MnHgSe2 (Cm) by r2SCAN+rVV10 → largest atomic spin magnetic moment 4.282 Bohr magnetons